Calculated properties

* Pd2Se3 (Pbcn): DFT (PBEsol) average volume per atom 19.1 A^3/atom